Simulation summary

According to OFR2, the point defect Mg_Ag^0 in Mg4RhPd2Ag in R-3m (32-site supercell, all Δμ = 0 relative to the elemental phases) (remark: doubtful: it includes the strain energy of another functional's geometry) has a formation energy E_f of 0.37 eV.
According to r2SCAN, the point defect Cd_Mg^0 (site 2 of 3) in Mg3Cd3S5Se in Pm (24-site supercell, all Δμ = 0 relative to the elemental phases) has a formation energy E_f of 1.66 eV.
According to r2SCAN, a neutral N interstitial in ZrPtNi4 in F-43m (24-atom cell, from the pure elements) has a formation energy E_f of 1.40 eV.
At the r2SCAN level, the point defect Pd_Ru^0 in RuPt4Pd in P4/mmm (54-site supercell, all Δμ = 0 relative to the elemental phases) shows a formation energy E_f of 0.14 eV.
At the PBEsol level, the point defect V_Pd^0 (site 2 of 5) in Pd12Ag3Cu in P4/mmm (32-site supercell, all Δμ = 0 relative to the elemental phases) shows a formation energy E_f of 1.34 eV.
According to r2SCAN, the point defect V_N^0 (site 1 of 4) in Zr3Nb2CN4 in Cm (30-site supercell, all Δμ = 0 relative to the elemental phases) has a formation energy E_f of 2.48 eV.
According to r2SCAN, the point defect Hf_Ti^0 in Hf2Ti2N3 in P-1 (35-site supercell, all Δμ = 0 relative to the elemental phases) has a formation energy E_f of 0.65 eV.
At the MACE-MPA-0 (machine-learned potential) level, the point defect As_In^0 (site 4 of 7) in In7PAs4Sb2 in P1 (28-site supercell, all Δμ = 0 relative to the elemental phases) shows a formation energy E_f of 1.28 eV.
According to r²SCAN+rVV10, the point defect Co_In^0 (7-fold site) in Co3In7 in Im-3m (40-atom supercell, In-rich conditions) has a formation energy E_f of 1.06 eV.
According to PET-MAD-S 1.6 (machine-learned potential), the point defect V_Zr^0 (site 1 of 2) in Zr6C5O in C2/m (36-site supercell, all Δμ = 0 relative to the elemental phases) has a formation energy E_f of 6.94 eV.
According to BEEF-vdW, the point defect C_i^0 in Ti2NbC2N in I4mm (30-site supercell, all Δμ = 0 relative to the elemental phases) (remark: doubtful: it includes the strain energy of another functional's geometry) has a formation energy E_f of 4.66 eV.
According to HSE06, a neutral Se vacancy in YInSe3 in R3c (30-atom cell, from the pure elements) has a formation energy E_f of 2.19 eV.
At the PBEsol level, a neutral Al-on-Sn antisite in Pt5AlSn in P4/mmm (28-atom cell, from the pure elements) shows a formation energy E_f of -0.98 eV.
According to HSE06, a neutral Se vacancy (5-fold site) in Hf3BSe3 in P21/m (28-atom cell, from the pure elements) (remark: doubtful: it includes the strain energy of another functional's geometry) has a formation energy E_f of 3.99 eV.
At the PBEsol level, the point defect Co_N^0 in Y2CoNiB2N2 in P-4m2 (32-site supercell, all Δμ = 0 relative to the elemental phases) shows a formation energy E_f of 5.44 eV.
At the PBEsol level, a neutral Mg vacancy (next to 1 In, 7 Mg and 5 Zn) in Mg3ZnIn in C2/m (30-atom cell, from the pure elements) shows a formation energy E_f of 0.66 eV.